Computed values

crystal	system	theory	remark	result
hydroxylated m-ZrO2(-111) at a bridging OH coverage of 4.5 nm⁻²	C atom (in C6H18N3O3Zr; bonded to 3 H and N; one of 5 alike) of the adsorbed product of the step O-Zr(NMe2)3* + O3 → O-Zr(NMe2)2(NMeCH2-OOOH)* (earlier: Zr(NMe2)4 binds at O-H and loses NMe2 as HNMe2), surface coverage 0.75 nm⁻²	PBEsol ΔSCF on r2SCAN+rVV10 geometries	its lab check passed, but had no case like this; the product may have lower forms	binding energy Eb of the carbon 1s level with respect to the vacuum level of the surface without adsorbates (calibrated to one measured line) 290.44 eV
bare RuAl(110)	C atom (in C12H13Ru; bonded to H, 2 C and Ru; one of 5 alike) of reacted (benzene)(1,3-cyclohexadiene)ruthenium (split into C12H13Ru (on Al and Ru) and H (on Ru)), coverage 1.00 per nm²	PBEsol ΔSCF on r2SCAN+rVV10 geometries	its lab check passed, but had no case like this; other products may be lower	carbon 1s electron binding energy below the Fermi level after calibration against a single experimental peak 284.33 eV
clean Ru(0001) surface	C atom (in CH3Cl2Si; bonded to 3 H and Si) of reacted SiMeCl3 (split into CH3Cl2Si (on Ru) and Cl (on Ru)), surface coverage 0.99 nm⁻²	r2SCAN ΔSCF on r2SCAN+rVV10 geometries	its lab check passed, but had no case like this; other products may be lower	carbon 1s electron binding energy below the Fermi level after calibration against a single experimental peak 283.98 eV
Mo(110), with half a layer of O in threefold hollows (2×1)	C atom (bonded to 2 F and C, and to Mo of the surface; one of 2 alike) of intact adsorbed hexafluorobutadiene, coverage 0.89 per nm²	PBEsol ΔSCF on r2SCAN+rVV10 geometries	its lab check passed, but had no case like this; a bond of the surface opens	carbon 1s electron binding energy below the Fermi level after calibration against a single experimental peak 287.70 eV
clean Cu(111) surface	C atom (in C2H5S; bonded to 2 H, C and S) of the adsorbed product of the step EtSH → SEt* + H* (EtSH dissociates at a bond to H), surface coverage 1.14 nm⁻²	PBEsol ΔSCF on r2SCAN+rVV10 geometries	its lab check passed, but had no case like this; the product may have lower forms	carbon 1s electron binding energy below the Fermi level after calibration against a single experimental peak 284.58 eV
amorphous Al2O3 with 7.2 OH per nm²	C atom (bonded to H and 2 C) of intact adsorbed hexafluoroacetylacetone (enol), coverage 0.90 per nm²	PBEsol ΔSCF on r2SCAN+rVV10 geometries	its lab check passed, but had no case like this; one small patch, and a learned potential made the glass; the surface is metastable, as it has a lower form; less sure, as electrons probably drifted into a level that the hole pulls down	binding energy Eb of the carbon 1s level with respect to the vacuum level of the surface without adsorbates (calibrated to one measured line) 290.47 eV
low-cristobalite SiO2 (101) facet terminated by single silanols at 4.9/nm²	C atom (in C4H10Al; bonded to 3 H and C; 1.5 Å above the adsorbate-free surface's top heavy atom) of the adsorbed product of the step O-H* + AlEt3 → O-AlEt2* + C2H6, surface coverage 0.61 nm⁻²	r2SCAN ΔSCF on r2SCAN+rVV10 geometries	its lab check passed, but had no case like this; the product may have lower forms	binding energy Eb of the carbon 1s level with respect to the vacuum level of the surface without adsorbates (calibrated to one measured line) 289.46 eV
bare amorphous InGaZnO4 substrate	C atom (bonded to 2 H, O and C; C-O 1.41 Å, C-C 1.51 Å; one of 3 alike) of intact adsorbed Si(OEt)4, surface coverage 0.86 nm⁻²	HSE06 ΔSCF on r2SCAN+rVV10 geometries	its lab check passed, but had no case like this; one small patch, and a learned potential made the glass; at best metastable, as a reacted form is lower	binding energy Eb of the carbon 1s level with respect to the vacuum level of the surface without adsorbates (calibrated to one measured line) 292.04 eV